[hybrid DFT (HSE06)] tetragonal La3AuZn2 [P4/mmm] (remark: without LO-TO splitting): highest optical phonon frequency at Γ = 118 cm-1
[HSE06+D3(BJ)] rhombohedral ZrTe2 [R-3m], at 3 gigapascals (remark: without LO-TO splitting): highest optical phonon frequency at Γ = 249 cm-1